Within HSE06, AuAg₂Pt₃Mg₆Ba₃ (Fmm2, no. 42) is found to have a calculated E_gap of 0.00 eV.

Within PBEsol, Ga₆PAs₅ (C2, no. 5) is found to have a formation energy from the elements of -0.33 eV per atom.